Crystal & Symmetry & System & Functional & Remark & Result \\
\hline
BaCa2As2O8 & R-3 & neutral As vacancy, 26-atom cell & PBEsol & - & total spin magnetic moment of the cell 1 μB \\
barium calcium oxide Ba$_3$CaO$_4$ & Pm-3m, No. 221 & - & r2SCAN & doubtful: two programs disagree under PBEsol & electron effective mass 0.53 m_e \\
RuNi$_5$ intermetallic & Amm2, No. 38 & - & HSE06 & - & calculated band gap 0.00 eV \\
NbS2Br2 & - & sheet & MS0 & - & electron affinity 3.84 eV \\